Computed values

Q: What does r2SCAN+rVV10//rev-vdW-DF2 give for the O-transfer step from adsorbed CH3CO to the Ir(211) surface, CH3CO* → CH3C* + O* (remark: not checked against measurements)?
A: The ΔE of reaction with adsorbates at infinite separation is -0.37 eV.

Task: estimate the rev-vdW-DF2 result for H2(ads) on H-precovered Rh(111) with an H areal density of 7.9 × 10^14 cm⁻² (lateral cell area: 1.01 nm²).
Answer: minimum bond length from adsorbed-species hydrogen to surface rhodium 1.69 Å and H–H bond length in the adsorbate 0.92 Å

Q: What does r2SCAN meta-GGA give for a Ga atom (bonded to 5 O; to 4 O without the defect; 3.33 Å from the defect) at an O vacancy holding one H (charge +1; as H on metal; the missing O was bonded to 2 In and 1 Zn; nearest metals Zn at 1.8 Å, In at 2.1 Å, In at 2.1 Å, Ga at 3.3 Å and Zn at 3.5 Å) in non-crystalline InGaZnO4 formed by cooling at 3 kelvin per picosecond (remark: such values missed their lab check; a learned potential made the glass)?
A: The ⁷¹Ga QCC (C_Q) is -12.3 MHz and the electric field gradient asymmetry parameter is 0.47.

Task: estimate the ωB97M(2)//PBE0-D3(BJ) result for the gas-phase reaction Ni(allyl)(hfac) → Ni(hfac) + allyl (hfac: hexafluoroacetylacetonato) (remark: not checked against measurements; far from the other functionals).
Answer: bond dissociation energy at 298 K (as an enthalpy) 328.1 kJ/mol

Task: estimate the ωB97M-V//ωB97X-D3(BJ) result for the gas-phase dissociative ionization e⁻ + BMe(NMe2) → BMe + NMe2⁺ + 2 e⁻ (remark: not checked against measurements; a ground state's spin is unsure; the ion is taken intact, though it has a lower isomer).
Answer: thermochemical threshold at 0 K 12.83 eV

Q: What does transition-state theory on rev-vdW-DF2//r2SCAN+rVV10 give for the reaction Mo(NMe2)4 → C8H23MoN4* + H* (by C-H scission; Mo(NMe2)4 = tetrakis(dimethylamido)molybdenum) at a full inhibitor layer of acetylacetone (enol) (bound by Hacac → C5H7O2* + ½ H2; 3.3 per nm²) on bare Mo(110) surface (1.54 nm² supercell, gas pressure 10 Pa) (remark: not checked against measurements; an unconfirmed saddle; with estimated vibrations)?
A: The Arrhenius activation energy referenced to the adsorbed state at 250 °C is 2.13 eV, the log10(k/s⁻¹) from the adsorbed state at 250 °C is -11.1 and the log10 of the reaction probability at 250 °C is -24.8.

Q: What does LC-ωPBE-D3(BJ)/SMD//B3LYP-D4 give for the aqueous cleavage of the Si-O bond of SiH2(OH)-OSiH3 (a cluster model of hydrogen silsesquioxane) by acid hydrolysis with H3O⁺ (3 additional explicit water molecules, 1 M etchant, associative mechanism) (remark: this method missed its lab check; probably too high, as the hydronium must stay beside the bond)?
A: The relative Gibbs energy of the pre-reactive complex (25 °C, separated reactants as zero) is 33.5 kJ/mol, the free energy of the adduct intermediate relative to the isolated reactants at 25 °C is 79.0 kJ/mol and the ΔGPC relative to isolated reactants (T = 25 °C) is 55.6 kJ/mol.

Task: estimate the BEEF-vdW on rescaled rev-vdW-DF2 geometries result for C in place of one Si atom 5.0 Å below the Si/Ti-terminated TiSi(210) surface (axes b < c < a) (remark: the same calculation in rev-vdW-DF2 missed its lab check on pure metals).
Answer: E_sub (C from CH4(g) − 2 H2(g), Si to Si(s)) 3.04 eV

Task: estimate the PBEsol ΔSCF on r2SCAN+rVV10 geometries result for an O atom (in O4Ru; bonded to Ru; one of 2 alike) of reacted RuO4 (turned into CH3O4Ru (with CH3 from the slab, on Si)) on amorphous SiO2 with 2.1 OSiMe3 and 2.1 OH per nm² (adsorbate coverage of 0.69 per nm²) (remark: not checked against measurements; one small patch, and a learned potential made the glass; the surface is metastable, as it has a lower form; other products may be lower).
Answer: O 1s XPS chemical shift referenced to the O atom bonded to Ru in the free RuO4 molecule -2.89 eV

Q: What does transition-state theory on ωB97M(2)//PBE0-D3(BJ) give for the gas-phase reaction Ru(acac)3 + H2 → RuH(acac)2 + Hacac (acac: acetylacetonato) (remark: not checked against measurements; the saddle lies below the separated products; oxidative addition wasn't searched)?
A: The common logarithm of the pseudo-unimolecular rate constant in s⁻¹ at 200 °C with the co-reactant at 100 Pa is -8.4, the common logarithm of the pseudo-unimolecular rate constant in s⁻¹ at 300 °C with the co-reactant at 100 Pa is -6.2 and the common logarithm of the pseudo-unimolecular rate constant in s⁻¹ at 400 °C with the co-reactant at 100 Pa is -4.7.

Task: estimate the r2SCAN meta-GGA result for O-deficient site (V_O) with 2 H added, close to the a-Al2O3/a-InGa3Zn2O8 interface (d_int = 1.2 Å (in a-Al2O3, from interface #1)) (remark: one site in one model; includes a wider rearrangement of the stack; not checked against measurements).
Answer: total binding energy with respect to 2 isolated H atoms (positive = stable), with the charge state held at +1 4.23 eV and total binding energy with respect to 2 isolated H atoms (positive = stable), with the charge state held at 0 4.25 eV

Q: What does r2SCAN meta-GGA give for a defect pair of substitutional O on the C site and substitutional O on the C site in 4H-carborundum (4H polytype, charge +2, C1 symmetry, atom: the defect's O with the shorter distance to its nearest Si, with 3 Si as neighbours)?
A: The largest eigenvalue of the on-site force-constant matrix (all other atoms held fixed) is 20.2 eV/Å², the intermediate principal value of the onsite force-constant tensor Φii (all other atoms clamped) is 16.8 eV/Å² and the self-force constant along the softest principal axis with the rest of the lattice frozen is 6.97 eV/Å².

Task: estimate the r2SCAN + transition-state theory result for interstitial hydrogen in amorphous gallium zinc oxide (Ga:Zn = 1:2) (model 2 (156 atoms/cell)) (remark: a learned potential made the glass; the activation energy is too high, to judge by measurements).
Answer: activation energy of diffusion for the defect in the +1 charge state, 100–400 °C 1.42 eV and base-10 logarithm of the diffusivity prefactor D0 in cm²/s in the +1 charge state, 100–400 °C -2.2

Q: What does RPBE on rescaled rev-vdW-DF2 geometries give for substitutional Sb at a lattice site 0.8 Å below the stepped Ru(10-15) surface (remark: the same calculation in rev-vdW-DF2 missed its lab check on pure metals)?
A: The formation energy of substitutional Sb at the Ru site relative to SbH3(g) − 3/2 H2(g) and Ru(s) is -2.31 eV and the segregation energy relative to the equivalent site 3.9 Å below the surface (negative if this site is favored) is -2.15 eV.

Task: estimate the CCSD(T)//ωB97X-D3(BJ) result for the gas-phase dissociative ionization e⁻ + nPrSH → nPr + SH⁺ + 2 e⁻ (parent molecule: 1-propanethiol) (remark: not checked against measurements).
Answer: thermochemical threshold at 0 K 13.47 eV

Task: estimate the r2SCAN + defect scattering theory result for off-center N on the Mo site in Mo3Al8 [C2/m] (2a sublattice of Mo, cell setting with β = 101°) (remark: not checked against measurements; only the initial slope, as a whole at.% may add far less; may not be converged with the cell's size; a host atom left its site as it relaxed).
Answer: Δρ0,avg/c in the dilute limit 2400 μΩ cm per at.%, dρ_0,a/dc (c → 0) 2010 μΩ cm per at.%, specific residual resistivity along the b axis (dilute limit) 3680 μΩ cm per at.% and residual resistivity increase per at.% of defects along [001], dilute limit 1720 μΩ cm per at.%

Task: estimate the LAK + Boltzmann transport with a constant mean free path result for hexagonal close-packed elemental magnesium (geometry optimized at the r²SCAN level) (remark: the same calculation in r2SCAN missed its lab check; a component's sign depends on the scattering that is assumed).
Answer: low-field ordinary Hall constant at 295 K for a field applied along the a direction (positive if hole-like) -0.023 ×10⁻¹⁰ m³/C, ordinary Hall resistivity per unit field ρH/B at 295 K for weak B along c (negative for electron-like conduction) 0.384 ×10⁻¹⁰ m³/C and directionally averaged low-field Hall coefficient R0 at T = 295 K 0.113 ×10⁻¹⁰ m³/C

Q: What does DD-r2SCAN give for substitutional Zr on the Si site in β-trisilicon tetranitride [P6_3/m] (spin state with total moment 0 μB for defect charge 0 and 1 μB for defect charge -1) (remark: such values missed their lab check)?
A: The Franck–Condon shift dFC in charge state 0, from the geometry of charge state -1 is 0.95 eV, the S (q = 0, from the q = -1 geometry) is 19, the accepting-mode phonon energy ħΩ for charge state 0, along the 0/-1 configuration coordinate is 44 meV, the Franck–Condon shift dFC in charge state -1, from the geometry of charge state 0 is 0.83 eV, the S (q = -1, from the q = 0 geometry) is 17 and the accepting-mode phonon energy ħΩ for charge state -1, along the 0/-1 configuration coordinate is 41 meV.

Task: estimate the transition-state theory on optB88-vdW//r2SCAN+rVV10 result for the reaction Ru(EtCp)2 → Ru(EtCp)* + EtCp* (Ru(EtCp)2 = bis(ethylcyclopentadienyl)ruthenium) at a full inhibitor layer of aniline (bound by aniline → C6H6N* + ½ H2; 5.4 per nm²) on bare Cu(111) surface (1.48 nm² supercell, gas pressure 10 Pa) (remark: not checked against measurements; a surface atom is drawn up, over an unknown barrier; from a constrained structure, not a true saddle; the final products' energy is unknown; with estimated vibrations).
Answer: log10(r_net / s⁻¹) per site at 150 °C, competing reactions neglected -32.7, log10(r_net / s⁻¹) per site at 250 °C, competing reactions neglected -26.5 and log10(r_net / s⁻¹) per site at 350 °C, competing reactions neglected -22.3

Q: What does RPBE on r2SCAN geometries give for the intrinsic stacking fault on (111) in a random fcc Ag0.25Au0.75 alloy (without segregation) (remark: the same calculation in r2SCAN missed its lab check)?
A: The stacking fault energy (SFE) is 28.4 mJ/m².

Task: estimate the harmonic transition-state theory on RPBE//rev-vdW-DF2 result for the Co(0001)-mediated cleavage of adsorbed cyclo[CH(O)CHCHCHCH] into surface-bound C5H5 and O fragments.
Answer: log10 of the forward rate constant in s⁻¹ at 200 °C 9.0, log10 of the forward rate constant in s⁻¹ at 300 °C 9.8, log10 of the forward rate constant in s⁻¹ at 400 °C 10.3 and log10 of the backward rate constant in site⁻¹ s⁻¹ at 300 °C and unit coverages -0.9

Task: estimate the PBE0-D3(BJ)//ωB97X-D3(BJ) result for the gas-phase dissociation PbMe4 → PbMe3 + CH3 (remark: not checked against measurements).
Answer: BDE(0 K) 2.37 eV

Q: What does HSE06 + one-dimensional multiphonon theory give for interstitial Ru in alpha-aluminum(III) oxide (spin state with total moment 0 μB for defect charge +2 and 1 μB for defect charge +1) (remark: from an extrapolated curve; depends on where the coupling is taken; such values missed their lab check badly, and real capture can be far faster)?
A: The direct MPE electron capture cross section at 300 K (initial charge +2) is 1.5e-14 cm², the direct MPE electron capture cross section at 150 K (initial charge +2) is 2.5e-14 cm², the direct MPE electron capture cross section at 450 K (initial charge +2) is 1.5e-14 cm², the electron capture coefficient Cn at 300 K by direct multiphonon capture, initial charge state +2 is 2.9e-07 cm³/s and the Eσ for electron capture near 300 K, initial charge state q = +2 is -0.01 eV.

Q: What does r2SCAN meta-GGA give for an O atom (bonded to 3 In and 1 Zn; 3.36 Å from the defect) at interstitial H (charge -1; as H on metal; nearest metals In at 1.8 Å, In at 2.3 Å, In at 2.4 Å, Zn at 2.7 Å and In at 3.4 Å) in amorphous In-Ga-Zn oxide (In:Ga:Zn = 5:1:3) (remark: not checked against measurements; a learned potential made the glass; usually not the lowest form at this charge; includes a lasting rearrangement of the glass; without the cell's charged background, about 0.2 eV higher per unit of positive charge; with the core hole its sign may differ)?
A: The O 1s binding energy shift without final-state effects, relative to the O average in the defect-free film is -0.16 eV and the initial-state O 1s core-level binding energy shift relative to the same atom in the defect-free structure is -0.26 eV.